Simulation summary

With HSE, we obtain for a N antisite on the Al site in wurtzite AlN a FWHM at 300 K of the luminescence from hole capture by a centre of charge -1 of 0.76 eV.

With r2SCAN with HSE06 band edges, we obtain for Nb on Hf's site in Li2HfO3 (space group C2/c) a FWHM at 300 K of the luminescence from hole capture by a centre of charge 0 of 0.75 eV.

With r2SCAN with HSE06 band edges, we obtain for a N antisite on the Al site in AlCa3N3 (space group P21/c) a FWHM at 300 K of the luminescence from hole capture by a centre of charge +1 of 0.58 eV.

With r2SCAN with HSE06 band edges, we obtain for a Ba antisite on the Ca site in double perovskite CaBa2TeO6 (remark: further charges may be stable) an emission linewidth at 300 K for electron capture by the +1 charge state of 0.77 eV.

Calculations on a Nb-on-Zr substitution in Zr3O3N2 (space group Cmcm) (Wyckoff site 8f, x = 0, y = 0.14, z = 0.56) with r2SCAN with HSE06 band edges (remark: further charges may be stable) yield a FWHM at 300 K of the luminescence from hole capture by a centre of charge 0 of 0.56 eV.

Calculations on interstitial Nb in InNbO4 (space group P2/c) with r2SCAN with HSE06 band edges yield a FWHM at 300 K of the luminescence from hole capture by a centre of charge +4 of 0.70 eV.

With r2SCAN with HSE06 band edges, we obtain for a W antisite on the Y site in WY6O12 (space group R-3) a FWHM at 300 K of the luminescence from hole capture by a centre of charge +2 of 0.69 eV.

With r2SCAN with HSE06 band edges, we obtain for a vacancy on the Ge sublattice in CaGe4O9 (space group C2) (4c position, (x, y, z) = (0.22, 0.29, 0.32)) (remark: further charges may be stable) a FWHM at 300 K of the luminescence from hole capture by a centre of charge -1 of 0.79 eV.

With r2SCAN with HSE06 band edges, we obtain for a Mn-on-Ti substitution in orthorhombic TiLa2O5 (remark: further charges may be stable) a FWHM at 300 K of the luminescence from hole capture by a centre of charge -1 of 0.70 eV.

Calculations on a Sn-on-Bi substitution in GaBi25O39 (space group P1) (Wyckoff position 1a (0.25, 0.07, 0.58)) with r2SCAN with HSE06 band edges yield an emission linewidth at 300 K for electron capture by the 0 charge state of 0.53 eV.

Calculations on a vacancy on the Cl sublattice in Cd2AsCl2 (space group P21/c) (4e Wyckoff site, (x, y, z) = (0.42, 0.2, 0.92)) with r2SCAN+rVV10 with HSE06 band edges yield a FWHM at 300 K of the luminescence from hole capture by a centre of charge -3 of 0.39 eV.

With r2SCAN with HSE06 band edges, we obtain for a vacancy on the Nb sublattice in B-Nb2O5 an emission linewidth at 300 K for electron capture by the +2 charge state of 0.72 eV.

With r2SCAN with HSE06 band edges, we obtain for a Co-on-Hf substitution in HfO2 (space group Pca21) an emission linewidth at 300 K for electron capture by the -1 charge state of 0.68 eV.

With r2SCAN with HSE06 band edges, we obtain for a vanadium-on-Y substitution in y-Y2Si2O7 (remark: further charges may be stable) a FWHM at 300 K of the luminescence from hole capture by a centre of charge -1 of 0.73 eV.

Calculations on interstitial Nb in NbLaO4 (space group I41/a) with r2SCAN with HSE06 band edges (remark: further charges may be stable) yield an emission linewidth at 300 K for electron capture by the +5 charge state of 0.58 eV.

With r2SCAN+rVV10 with HSE06 band edges, we obtain for Nb on Zr's site in ZrSnF6 (space group P2/c) a FWHM at 300 K of the luminescence from hole capture by a centre of charge 0 of 0.71 eV.

With r2SCAN with HSE06 band edges, we obtain for interstitial Pb in PbLi8O6 (space group R-3) an emission linewidth at 300 K for electron capture by the +4 charge state of 0.64 eV.

With HSE, we obtain for N on Si's site in diamond cubic Si (space group Fd-3m) an emission linewidth at 300 K for electron capture by the +1 charge state of 0.30 eV.

Calculations on W on Nb's site in Li3NbO4 (space group I-43m) with r2SCAN with HSE06 band edges yield a FWHM at 300 K of the luminescence from hole capture by a centre of charge 0 of 0.73 eV.

Calculations on a C-on-O substitution in Tm3B5O12 (space group Pmna) (Wyckoff position 4g (0.25, 0.34, 0.25)) with r2SCAN with HSE06 band edges (remark: further charges may be stable) yield an emission linewidth at 300 K for electron capture by the +1 charge state of 0.97 eV.

With r2SCAN with HSE06 band edges, we obtain for a vanadium antisite on the Al site in VAlO4 (space group I-4) (remark: further charges may be stable) a FWHM at 300 K of the luminescence from hole capture by a centre of charge 0 of 0.70 eV.